[DFT-PBEsol] Rh, In–vacancy pair moving on the Rh sublattice, path: the lowest for long-range travel (remark: this method missed its lab check): lowest principal component of the activation elastic dipole tensor, transition state minus the orientation average of the ground state (positive if the crystal expands) = -1.9 eV, middle principal value of the elastic dipole difference between the transition state and the orientational average of the ground state, positive for expansion = 2.7 eV, largest principal value of the saddle-point elastic dipole tensor relative to the orientationally averaged ground-state dipole tensor (positive for lattice expansion) = 14.6 eV
[B3LYP-D4/C-PCM with no outer waters] aqueous [Fe(C2H3N3)(H2O)5]³⁺, octahedral, sextet, ligand bound by 1 ring N, protonated at ring N; ligand, in any protonation state: 1,2,3-triazole: internuclear distance between the most positively charged H and the O bonded to it = 0.974 Å, ZPE = 486.9 kJ mol⁻¹, CN of Fe = 6
[DFT-PBEsol] NiSi in Pnma, interstitial Ni (remark: not checked against measurements): effective E_f of the defect in stoichiometric material at 300 °C = 1.31 eV
[DFT (r2SCAN)] non-crystalline In–Ga–Zn oxide with [In]:[Ga]:[Zn] = 2:1:1, Zn atom (neighbours O at 1.90, 1.91, 2.05 and 2.31 Å; nearest metal Ga at 3.21 Å; 3.06 Å from the defect) at an O vacancy (charge +2; the missing O was bonded to 3 In and 1 Zn; nearest metals In at 2.1 Å, In at 2.4 Å, Zn at 2.5 Å, In at 2.8 Å and Zn at 3.1 Å) (remark: such values missed their lab check; a learned potential made the glass; includes a lasting rearrangement of the glass): ⁶⁷Zn NMR quadrupolar coupling parameter C_Q = 32.2 MHz, EFG asymmetry parameter η = 0.79